vdW-DF3-opt2 predicts that Bi4Te3S3 (space group R3m) has a crystallographic density Dx of 7.27 g cm⁻³ and a decomposition energy ΔEd (compound minus competing phases) of 11 meV atom⁻¹.
r2SCAN meta-GGA gives Y5AsS4 (space group Immm) an enthalpy of formation of -2.2 eV per atom.
HSE06 hybrid DFT predicts that Nd2MnGaO6 (space group P21/c) has a crystallographic density Dx of 7.15 g cm⁻³ and a decomposition energy ΔEd (compound minus competing phases) of 25 meV atom⁻¹.
r2SCAN+U gives a neutral O vacancy in NiGeO3 (space group R-3) (O-rich) a formation energy of 5.1 eV.